Calculated properties

HSE predicts that wurtzite BeTe (at 1 GPa) has a lowest ω_opt(Γ) (< 0 if imaginary) of 70.17 cm⁻¹.